Calculated properties

| crystal | system | theory | remark | result |
|---|---|---|---|---|
| non-crystalline In–Ga–Zn oxide with [In]:[Ga]:[Zn] = 3:1:2 | O atom (bonded to 2 In and 1 Ga; 3.59 Å from the defect) at interstitial H (charge +1; as a hydroxyl; nearest metals In at 2.5 Å, Zn at 2.5 Å, Zn at 2.5 Å, Ga at 2.7 Å and Ga at 3.0 Å) | LAK on r²SCAN geometries | such values missed their lab check; a learned potential made the glass | oxygen-17 quadrupolar coupling C_Q 5.47 MHz |
| non-crystalline In–Ga–Zn oxide with [In]:[Ga]:[Zn] = 2:2:1 | Ga atom (with a share of the trapped electrons; neighbours O at 1.83, 1.93 and 2.08 Å; nearest metal In at 2.61 Å; 4.43 Å from the defect) at interstitial H (charge -1; as a hydroxyl; nearest metals Ga at 2.3 Å, In at 2.6 Å, In at 2.7 Å, Ga at 2.7 Å and In at 2.9 Å) | DFT (r2SCAN) | not checked against measurements; a learned potential made the glass; the structure isn't a minimum in HSE06; metals trap two of the electrons, and in HSE06 such forms are almost never as stable as charge +1; without the cell's charged background, about 0.2 eV higher per unit of positive charge; with the core hole its sign may differ | initial-state ΔBE(Ga 1s) vs. the Ga mean in the defect-free film 0.09 eV; Ga 1s binding energy shift in the initial-state approximation, relative to the same atom without the defect 0.08 eV |